Simulation summary

With DFT (r2SCAN), we obtain for As2 Ba1 Rh4 in P4_2/mnm a Ba 5d partial density of states at the Fermi level per eV per Ba atom of 0.24, a Rh 4d partial density of states at the Fermi level per eV per Rh atom of 0.92, an As 4s partial density of states at the Fermi level per eV per As atom of 0.046 and an As 4p partial density of states at the Fermi level per eV per As atom of 0.29. Calculations on C1 Ga1 V2 in R3m with DFT (r2SCAN) yield an imaginary dielectric function ε_2 (interband only) at 0.5 eV of 37, an imaginary dielectric function ε_2 (interband only) at 0.75 eV of 24, an imaginary dielectric function ε_2 (interband only) at 1 eV of 21, an imaginary dielectric function ε_2 (interband only) at 1.25 eV of 21, an imaginary dielectric function ε_2 (interband only) at 1.5 eV of 23 and an imaginary dielectric function ε_2 (interband only) at 2 eV of 17. With DFT (r2SCAN), we obtain for Nb2Mn3Pt in R-3m a N(E_F) of 0.92 per eV per atom. Calculations on Mn1 Ta1 Zr1 in Imma with DFT (r2SCAN) yield a K_0 of 121 GPa. With r2SCAN+rVV10, we obtain for K2HgGeTe4 in I-42m an electron density-of-states effective mass of 0.27 m0, a 300 K effective density of conduction-band states N_C of 3.5e+18 cm^-3, a gap to the next-higher conduction band of 2.52 eV, a valence-band hole effective mass of 0.79 m0, a density of states effective mass of holes of 2.3 m0 and an effective DOS N_v (T = 300 K) of 8.6e+19 cm^-3. With DFT (r2SCAN), we obtain for Fe3 Si2 Y1 in P6_3/mmc a ⟨V_Bader⟩(Y) of 15.6 Å3, a ⟨V_Bader⟩(Fe) of 12.8 Å3 and a ⟨V_Bader⟩(Si) of 17.9 Å3. Calculations on La1 Pd4 Si12 in Im-3 with DFT (r2SCAN) yield a volume per atom of 17.3 A^3/atom. Calculations on H3 Li1 Ra1 in Pm-3m with hybrid DFT (HSE06) yield a theoretical electronic band gap of 3.38 eV.